First-principles data

* hexagonal hafnium metal (space group P6₃/mmc, No. 194), substitutional Li: r2SCAN meta-GGA magnetic moment of Li 0 μB, relaxation volume -4.8 Å³, shortest Li-Hf distance 3.11 Å